First-principles data

Crystal	Case	Method	Remark	Result
reaction Rh(Me-amd)(CO)2* → Rh(Me-amd)(CO)* + CO* on Rh(111) precovered with 10.2 Si per nm²	1.57 nm² cell, Me-amd: N,N'-dimethylacetamidinate	RPBE//rev-vdW-DF2	the surface itself rearranges; the barrier may be too high, as the path starts above the reactants' lowest state	activation barrier from the adsorbed reactant 0.91 eV
the reaction CHNH* → CH* + NH* on Al/Ni-terminated NiAl(110) precovered with 5.3 Al(CH3) per nm²	0.94 nm² cell	optB88-vdW//rev-vdW-DF2	the same calculation in rev-vdW-DF2 missed its lab check on clean surfaces' barriers	activation barrier from the adsorbed reactant 1.24 eV; energy of the transition state less that on the clean surface, both relative to the gas 0.44 eV
CHC(C)CH(O)CC(a) → CHC(C)CHO(a) + C2(a) on the iridium (100) surface	-	RPBE//rev-vdW-DF2	-	activation barrier from the adsorbed reactant 0.30 eV
adsorbed CH3OH splitting into adsorbed CH3 and OH on Ru(0001) predosed with 1.3 PhEt per nm²	1.59 nm² cell, PhEt: ethylbenzene	optB88-vdW//rev-vdW-DF2	the same calculation in rev-vdW-DF2 missed its lab check on clean surfaces' barriers; only an estimate, as no saddle converged	activation barrier from the adsorbed reactant 1.06 eV; reverse activation barrier from the separately adsorbed products 1.81 eV; energy of the transition state relative to the gas-phase reactant 0.41 eV
cleavage of adsorbed SiCl4 to adsorbed SiCl3 plus adsorbed Cl on Ni/Si-terminated NiSi(111) precovered to 1.9 dmap per nm²	1.54 nm² cell, dmap: 1-dimethylamino-2-propoxide	optB88-vdW//rev-vdW-DF2	the same calculation in rev-vdW-DF2 missed its lab check on clean surfaces' barriers; the layer has a lower arrangement that the search missed; DFT didn't follow the whole path	activation barrier from the adsorbed reactant 0.38 eV; energy of the transition state relative to the gas-phase reactant -0.26 eV
the reaction HCHO* → CH2* + O* on Mo(110) precovered with 2.9 (CH3)3CN per nm²	1.75 nm² cell	RPBE//rev-vdW-DF2	-	activation barrier from the adsorbed reactant 0.49 eV; reverse activation barrier from the separately adsorbed products 2.12 eV
Rh(CO)2* → Rh(CO)* + CO* on the Al/Rh-terminated RhAl(110) surface with 11.9 preadsorbed Al atoms/nm²	supercell area of 1.01 nm²	rev-vdW-DF2	this method missed its lab check on clean surfaces' barriers; the barrier may be too high, as the path starts above the reactants' lowest state	activation barrier from the adsorbed reactant 0.61 eV; energy of the transition state less that on the clean surface, both relative to the gas -0.25 eV
reaction Mo((CH3)3CN)2(N(CH3)2)2* → Mo((CH3)3CN)2(N(CH3)2)* + N(CH3)2* on Mo/Si-terminated tetragonal MoSi2(110)	-	RPBE//rev-vdW-DF2	only an estimate, as no saddle converged; the reactant is unbound in this method, so this means little	activation barrier from the adsorbed reactant 0.29 eV
reaction Hhfac* → hfac* + H* on Al/Cu-terminated θ-CuAl2(101)	Hhfac: hexafluoroacetylacetone (enol), hfac: hexafluoroacetylacetonate	r2SCAN+rVV10//rev-vdW-DF2	the same calculation in rev-vdW-DF2 missed its lab check; the surface itself rearranges	activation barrier from the adsorbed reactant 1.05 eV; energy of the transition state relative to the gas-phase reactant -1.24 eV
reaction Ti(N(CH3)2)2Cl2* → Ti(N(CH3)2)Cl2* + N(CH3)2* on Si-terminated C54-TiSi2(111) precovered with 7.3 CH3 per nm²	supercell area of 1.36 nm²	optB88-vdW//rev-vdW-DF2	the same calculation in rev-vdW-DF2 missed its lab check on clean surfaces' barriers; the surface itself rearranges; the layer rearranges into a lower form than its reference; an adsorbed state may be short-lived; the layer has a lower arrangement that the search missed; counts from the reactant's rearranged layer; the top may be too high, as its layer is in a higher form than the reactant's; may include a further rebuilding of the surface; a lower path, on which other bonds change too, may exist	activation barrier from the adsorbed reactant 3.22 eV
Al(CH3)2(Cp)(ads) → Al(CH3)2(ads) + Cp(ads) on RuAl(110) with Al/Ru termination	-	r2SCAN+rVV10//rev-vdW-DF2	the same calculation in rev-vdW-DF2 missed its lab check; an adsorbate's ring lies on the surface, and has nearly left its metal; the slab's lower magnetic state isn't used; further bonds break past the saddle	activation barrier from the adsorbed reactant 0.41 eV
H atom transfer from adsorbed CH3C(CH3)NH to the Al-terminated Ni2Al3(10-11) surface, leaving CH3C(CH3)N*	-	optB88-vdW//rev-vdW-DF2	the same calculation in rev-vdW-DF2 missed its lab check; the surface itself rearranges	activation barrier from the adsorbed reactant 1.55 eV; energy of the transition state relative to the gas-phase reactant -0.83 eV